{"compound": "non-crystalline InGaZnO4", "system": "Ga atom (bonded to 5 O; 2.88 Å from the defect) at interstitial H (charge -1; as H on metal; nearest metals Ga at 1.8 Å, In at 2.0 Å, Ga at 2.9 Å, In at 2.9 Å and In at 3.0 Å)", "method": "r2SCAN", "remark": "such values missed their lab check; a learned potential made the glass; usually not the lowest form at this charge; the sign means little, as η is near 1", "⁷¹Ga NMR quadrupolar coupling parameter C_Q [MHz]": 17.8, "quadrupole asymmetry parameter η": 0.90}
{"compound": "amorphous oxide with a metal composition of In:Ga:Zn = 2:1:1", "system": "Ga atom (bonded to 4 O; 3.48 Å from the defect) (the lower in coupling of 2 such) at interstitial H (charge +1; as a hydroxyl; nearest metals Zn at 2.3 Å, Zn at 2.3 Å, In at 2.6 Å, Ga at 2.8 Å and In at 3.0 Å)", "method": "r2SCAN", "remark": "such values missed their lab check; a learned potential made the glass; the sign means little, as η is near 1", "⁷¹Ga NMR quadrupolar coupling parameter C_Q [MHz]": -17.7, "quadrupole asymmetry parameter η": 0.90}
{"compound": "amorphous oxide with a metal composition of In:Ga:Zn = 1:2:1", "system": "Ga atom (bonded to 4 O at 1.83 to 1.86 Å), defect-free, quenched sample 3", "method": "r2SCAN", "remark": "such values missed their lab check; a learned potential made the glass", "⁷¹Ga NMR quadrupolar coupling parameter C_Q [MHz]": 10.1, "quadrupole asymmetry parameter η": 0.32}
{"compound": "amorphous oxide with a metal composition of In:Ga:Zn = 4:2:3", "system": "Ga atom (bonded to 4 O; 2.52 Å from the defect) at an O vacancy (charge +2; the missing O was bonded to 2 In, 1 Ga and 1 Zn; nearest metals Zn at 1.8 Å, Ga at 2.5 Å, In at 2.6 Å, In at 2.7 Å and Zn at 3.5 Å)", "method": "HSE06 on r2SCAN geometries", "remark": "such values missed their lab check; a learned potential made the glass; the structure isn't a minimum in HSE06", "⁷¹Ga NMR quadrupolar coupling parameter C_Q [MHz]": 20.6}
{"compound": "amorphous oxide with a metal composition of In:Ga:Zn = 1:4:1", "system": "Ga atom (bonded to 4 O; 2.46 Å from the defect) at an O vacancy holding two H (charge 0; as two H on metals; the missing O was bonded to 1 In and 2 Ga; nearest metals Ga at 2.1 Å, Ga at 2.4 Å, In at 2.5 Å, Ga at 2.9 Å and Ga at 3.3 Å)", "method": "LAK on r2SCAN geometries", "remark": "such values missed their lab check; a learned potential made the glass", "⁷¹Ga NMR quadrupolar coupling parameter C_Q [MHz]": 27.2}
{"compound": "non-crystalline Ga2O3", "system": "Ga atom (bonded to 4 O at 1.84 to 1.87 Å), defect-free, quenched sample 3", "method": "HSE06 on r2SCAN geometries", "remark": "such values missed their lab check; a learned potential made the glass; the sign means little, as η is near 1", "⁷¹Ga NMR quadrupolar coupling parameter C_Q [MHz]": 9.8}
{"compound": "amorphous In-Ga-Zn oxide (In:Ga:Zn = 1:1:2)", "system": "Ga atom (bonded to 4 O at 1.79 to 1.89 Å), defect-free, quenched sample 2", "method": "HSE06 on r2SCAN geometries", "remark": "such values missed their lab check; a learned potential made the glass; the sign means little, as η is near 1", "⁷¹Ga NMR quadrupolar coupling parameter C_Q [MHz]": -17.5}
{"compound": "amorphous Ga-Zn-O with Ga:Zn = 5:1", "system": "Ga atom (bonded to 5 O and 1 H; to 4 O without the defect; 1.70 Å from the defect) at an O vacancy holding one H (charge -1; as H on metal; the missing O was bonded to 3 Ga; nearest metals Ga at 1.3 Å, Ga at 2.0 Å, Ga at 2.4 Å, Ga at 3.0 Å and Ga at 3.5 Å)", "method": "LAK on r2SCAN geometries", "remark": "such values missed their lab check; a learned potential made the glass; metals trap two of the electrons, and in HSE06 such forms are almost never as stable as charge +1", "⁷¹Ga NMR quadrupolar coupling parameter C_Q [MHz]": -22.6}